DFT results

[DFT-r2SCAN] Co4Ni3Cu (space group I4/mmm): shear modulus = 57 GPa, Young modulus = 156 GPa
[DFT-r2SCAN] AlNbO3 (021) (space group Pca21) (remark: may be polar): specific surface energy = 1.68 J m-2
[DFT-r2SCAN] Cs2SiP2 (space group Ibam): total magnetic moment per atom = 0.00 Bohr magnetons per atom
[r2SCAN+rVV10] BiScO4 (space group P2/c): mean atomic volume = 12.5 Å^3/atom
[r2SCAN+rVV10] V2O5 (space group Pnma): mass per unit volume = 3.49 g/cm3, energy relative to the most stable decomposition products = 13 meV/atom, cohesive energy (E_coh) = 5.91 eV per atom; vs measured: V2O5 (Pmmn): density = 3.357 g/cm³, cohesive energy = 5.68 eV per atom (atomization enthalpy at 298 K, from measured heats, thermochemical cycle)
[r2SCAN+rVV10] CdGeAs2 (space group Pna21): total magnetic moment per atom = 0.00 Bohr magnetons per atom
[r2SCAN+rVV10, with independent particles] MgRhBi (space group Pnma): thin-film extinction coefficient (k) at λ = 193 nm = 2.14, real part of the film's complex refractive index at 193 nm = 1.59, thickness needed to block 193 nm light to OD 3 = 50 nm
[r2SCAN, Reuss's bound at 300 K] Tm2Zr5Nb (space group Amm2): r2SCAN-calculated K_Reuss at 300 K = 81.3 GPa
[r2SCAN+rVV10] LaSeS (space group P21/c): E_f = -2.13 eV per atom
[r2SCAN+U] Fe2Ga2As2O9 (space group Pbam): maximum magnetic moment on an individual atom = 3.71 μ_B, μ0M = 0.00 T, E(lowest non-FM order) − E(FM) = -150 meV per magnetic atom
[r2SCANh] Bi10Ti12O39 (space group P3): theoretical energy band gap = 1.90 eV
[linear response in PBEsol] Ti8N7 (space group Fm-3m): λ = 0.86
[the Bethe-Salpeter equation for an X-ray absorption spectrum (on r2SCAN's bands)] NO2F (space group Cc): Bethe–Salpeter F 1s photoabsorption cross section at the lowest-energy peak = 4.07 Mb
[DFT-r2SCAN] Tl2AgInSb2Te2Se4 (space group C2/m): mean atomic volume = 28.5 Å^3/atom
[DFT-HSE06] Tl4CdNb2O8 (space group P-4): mean atomic volume = 24.9 Å^3/atom
[DFT-r2SCAN] CuZnS2 (110) (space group I-42d): work function Φ = 6.05 eV
[DFT-r2SCAN] NaGa4N4H (11-20) (space group P3m1): ionization energy = 3.98 eV
[a switching path (energies and Berry phases in r2SCAN+U)] Zn2MnO3 (space group Cc): theoretical polarization switching field = 17.3 MV/cm
[DFT-r2SCAN] SnMoO4 (space group P21/c): energy width of the hyperbolic regime = 0.25 eV, chroma C* = 11, lightness in CIE L*a*b* colour space = 41, a* (+ red, − green) = 2, b* component in CIE L*a*b* color space = -10, minimum principal-axis plasma energy ħω_p,min = 0.07 eV
[DFT-HSE06] Sb2TeSe2 (space group Pnma): theoretical lowest direct bandgap = 1.10 eV
[r2SCAN+rVV10] AsTe2 (space group P21/c): mass per unit volume = 5.90 g/cm3, energy relative to the most stable decomposition products = 51 meV/atom, cohesive energy (E_coh) = 2.64 eV per atom, Fermi-level density of states = 0.08 per eV per atom
[DFT-r2SCAN] GaGe2 (space group Pmma): mass per unit volume = 5.54 g/cm3, cohesive energy (E_coh) = 3.41 eV per atom, Fermi-level density of states = 0.243 per eV per atom
[r2SCAN+rVV10] Mg3VS4 (space group P63/mmc): maximum magnetic moment on an individual atom = 2.30 μ_B, μ0M = 0.00 T, E(lowest non-FM order) − E(FM) = -223 meV per magnetic atom
[strained cells' levels (r2SCAN, without spin-orbit coupling)] Rb2GaAlSn4 (space group Cc), temperature: 600, bands: hse06, carriers: holes, doping: 19: deformation potential constant for holes = 2.8 eV